Formula	System	Method	Remark	Result
clean TiN(100) surface	ordered monolayer of the carboxylic acid C8H8O2 (R-COOH → RCOO* + ½ H2, R = benzyl), surface density 3.74 molecules per nm², 1 in each cell	optB88-vdW on rev-vdW-DF2 geometries	not checked against measurements	energy change per molecule on reaction of the gas with the uncoated surface (negative if energy is released) -2.95 eV
clean rutile TiO2 (110) surface	ordered monolayer of the amine C4H11N (R-NH2 → RNH2*, R = butyl), surface density 3.49 molecules per nm², 2 in each cell	r2SCAN+rVV10 on rev-vdW-DF2 geometries	not checked against measurements; sensitive to the slab's thickness	energy change per molecule on reaction of the gas with the uncoated surface (negative if energy is released) -1.62 eV
clean RuAl(110) surface	ordered monolayer of the sulfonic acid C12H26O3S (R-SO3H → RSO3* + ½ H2, R = dodecyl), surface density 3.99 molecules per nm², 1 in each cell	rev-vdW-DF2	not checked against measurements; r2SCAN+rVV10's magnetism here may be an artefact	energy change per molecule on reaction of the gas with the uncoated surface (negative if energy is released) -2.50 eV; energy change per unit area on reaction of the gas with the uncoated surface (negative if energy is released) -10.0 eV/nm²; surface work function prior to functionalisation 4.97 eV
Al2O3(1-102) (α phase, clean surface)	ordered monolayer of the alcohol C10H5F17O (R-OH → RO* + H*, R = 1H,1H,2H,2H-perfluorodecyl, H* on a surface anion), surface density 3.08 molecules per nm², 3 in each cell	optB88-vdW on rev-vdW-DF2 geometries	not checked against measurements	energy change per molecule on reaction of the gas with the uncoated surface (negative if energy is released) -2.98 eV